Mg3CdS4 (P-43m) was studied in LDA, where its direction-averaged hole mass mh (harmonic mean) equals 0.560 m₀.